Computed values

At the DFT-PBE level, BaSrMg4Sb4 [P-3m1] shows a hole mass (harmonic mean over directions) of 0.222 m_e.
According to DFT-r2SCAN, wurtzite GaN [P63mc] (+2% biaxial strain in the (0001) plane, other dimensions held) has a hole mass (harmonic mean over directions) of 0.385 m_e, an energy relative to the unstrained cell of 13.41 meV/atom and a mean in-plane stress, positive in tension of 9.036 GPa. Experiment gives unstrained GaN (hexagonal, P63mc) a hole mass of 0.8 m_e (300 K).
According to DFT-PBEsol, spinel CdY2Se4 [Fd-3m, No. 227] has a hole mass (harmonic mean over directions) of 0.316 m_e.
According to DFT (LDA), SnF2Br2 [Cmmm, No. 65] (biaxial ε∥ = -2.4%, (010) plane) (remark: doubtful) has a hole mass (harmonic mean over directions) of 1.614 m_e.
According to DFT-PBE, rock-salt strontium monotelluride [Fm-3m, No. 225] (biaxial ε∥ = -0.8%, (001) plane) has a hole mass (harmonic mean over directions) of 0.343 m_e, an energy relative to the unstrained cell of 1.635 meV/atom and a mean in-plane stress, positive in tension of -0.834 GPa.
According to DFT-PBE, LaYAl2O6 [I-42m] (remark: doubtful) has a hole mass (harmonic mean over directions) of 1.082 m_e.
At the DFT (LDA) level, GeSi3O8 [P2/m] shows a hole mass (harmonic mean over directions) of 1.268 m_e.
At the MS2 level, spinel cobalt gallate (in the unit cell of MnGa2O4) shows a hole mass (harmonic mean over directions) of 3.070 m_e and a largest spin moment on one atom of 2.529 μB.
At the TPSS level, scandium orthoniobate [P-4m2, No. 115] (in the unit cell of YNbO4) (remark: doubtful) shows a hole mass (harmonic mean over directions) of 1.669 m_e.
According to PBEsol+D3(BJ), Li2AlInTe4 [I-4] has a hole mass (harmonic mean over directions) of 0.434 m_e.
According to r2SCAN+rVV10, ZnSnO2 [P4mm] (at 1 GPa) has a hole mass (harmonic mean over directions) of 0.729 m_e.
At the PBE+D3(BJ) level, Al4P3As [R3m] (+1.5% shear strain between [0001] and [11-20]) shows a hole mass (harmonic mean over directions) of 0.348 m_e, an energy relative to the unstrained cell of 0.602 meV/atom and a shear stress of 0.615 GPa.
At the PBE+D3(BJ) level, ordered W0.5Mo0.5S2 [C2/m, No. 12] (external pressure of 1.5 GPa) shows a hole mass (harmonic mean over directions) of 0.633 m_e.
According to DFT-PBE, Al3PAs2 [P3m1] (+4.5% shear strain between [11-20] and [0001]) has a hole mass (harmonic mean over directions) of 0.278 m_e, an energy relative to the unstrained cell of 5.317 meV/atom and a shear stress of 1.674 GPa.
According to rev-vdW-DF2, phosphorus(III) iodide [P63, No. 173] (remark: doubtful) has a hole mass (harmonic mean over directions) of 1.979 m_e.
According to DFT (LDA), Ga3Al3Sb3Bi2As [Cm, No. 8] (external pressure of 3 GPa) has a hole mass (harmonic mean over directions) of 0.123 m_e.